At the HSE06 + spin-orbit coupling level, electrons in Tl2SnAs2S6 (P-3) shows a S (300 K, doping 1e+18 cm⁻³) of -363 μV/K, a S (300 K, doping 1e+19 cm⁻³) of -177 μV/K and a S (300 K, doping 1e+20 cm⁻³) of -52 μV/K. At the HSE06 + spin-orbit coupling level, tetragonal AgAlCd₂Te₄ (I4̄2m) shows a Sa (undoped, 900 K) of -595 μV/K and a Seebeck coefficient Sc of the undoped material at 900 K of -565 μV/K. According to HSE06 + spin-orbit coupling, electron carriers in rock-salt InN (Fm3̄m) has a S (900 K, doping 1e+18 cm⁻³) of -332 μV/K and a S (900 K, doping 1e+19 cm⁻³) of -170 μV/K. At the r²SCAN level, monoclinic La₂O₅Si (C2/c) (remark: without LO-TO splitting) shows a highest phonon wavenumber at q = 0 (without LO–TO splitting) of 960 1/cm. At the r²SCAN level, 6H-Ba₄O₉Ta₂ (P6₃/m) shows a highest phonon frequency ω_max of 803 1/cm, an arithmetic mean of the phonon frequencies of 282 1/cm, a Debye temperature θD from the average phonon frequency of 540 K, a largest phonon DOS gap of 40 1/cm, a zero-point energy (ZPE) of 52.4 meV/atom and a heat capacity per unit mass at constant volume and 298 K of 0.293 J/g·K. According to r²SCAN, wurtzite-derived Mg₂N₃P has an average linear thermal expansion coefficient at room temperature of 5.0 10⁻⁶/K, a mean coefficient of linear thermal expansion from 300 to 1000 K of 6.9 10⁻⁶/K, an αL (full QHA, 300 K) of 5.1 10⁻⁶/K, an average Gruneisen parameter at room temperature of 0.96, a rate of pressure rise with temperature at constant volume at room temperature of 2.3 MPa/K and a ZPE-induced relative change in equilibrium volume of 0.90 % of volume. At the r²SCAN+rVV10 level, hexagonal AsSc₃Te₃ (P6₃/m) (remark: may be too low, without LO-TO splitting) shows a highest phonon frequency ω_max of 284 1/cm. At the r²SCAN+U+rVV10 and HSE06 level, FeHfCl6 (C2/c) (remark: has imaginary modes) shows an ε∞ of 3.26, an index of refraction of 1.80, a birefringence Δn of 0.144, a reflectivity below the band gap of 0.082, an electronic part of the polarisability (αel) of 20.3 Å³ per formula unit and a maximum polar-mode LO frequency ωLO of 331 1/cm. At the r²SCAN level, trigonal Ag₂P₂Th (P3̄m1) (temperature: 300 K) shows a phononic part of the thermal conductivity for heat flow along the crystallographic a axis of 3.1 W m-1 K-1, a κph ∥ b of 3.1 W m-1 K-1 and a κL,c of 2.4 W m-1 K-1. At the r²SCAN level, monoclinic Ga₂La₃Ni₄ (C2/m) shows a mean on-site force constant Φii of La of 66 N/m, a mean on-site force constant Φii of Ni of 71 N/m and a mean on-site force constant Φii of Ga of 108 N/m. At the HSE06 + spin-orbit coupling level, tetragonal AgCd₂InSe₄ (I4̄2m) shows an undoped conductivity σ along lattice vector a divided by scattering time τ at 600 K of 5.6e-05 ×10¹⁸ per Ω m s, an undoped conductivity σ along lattice vector a divided by scattering time τ at 900 K of 0.0044 ×10¹⁸ per Ω m s, a σcc/τ at zero doping and T = 600 K of 5.9e-05 ×10¹⁸ per Ω m s and a σcc/τ at zero doping and T = 900 K of 0.0045 ×10¹⁸ per Ω m s. At the HSE06 + spin-orbit coupling level, rhombohedral ordered Ga₀.₅Al₀.₅Sb₀.₅As₀.₅ (R3m) shows an intrinsic carrier concentration at room temperature of 4.6e+17 cm⁻³, an intrinsic carrier concentration at 600 K of 2.2e+18 cm⁻³ and an intrinsic carrier concentration at 900 K of 5.6e+18 cm⁻³. According to r²SCAN, ZrCoBi (F-43m) (remark: signs depend on the cell's orientation) has a r41^ion of -1.21 pm/V. According to r²SCAN, tetragonal H₄K₂Mg (I4/mmm) (temperature: 300 K) has a median speed of heat-carrying phonons along the lowest-κ direction of 2.1 km s⁻¹ and a τ_median of heat carriers along the axis of smallest κ of 34 ps. At the r²SCAN level, trigonal Al₂La₆S₁₄Si (P3) shows an electron Fröhlich coupling constant of 1.98, a binding energy of the electron polaron of 69 meV, an electron-polaron mass m_pol of 1.3 m₀, a Fröhlich coupling constant α for holes of 1.94, a stabilisation energy of the hole polaron of 69 meV and a polaron-renormalized hole effective mass of 1.3 m₀. According to r²SCAN+rVV10 and r²SCAN, Sr3Bi2Se6 (R-3m) has an electron Fröhlich coupling constant of 1.33, a binding energy of the electron polaron of 24 meV, an electron-polaron mass m_pol of 0.38 m₀ and a mean LO phonon frequency ωLO of 18 meV.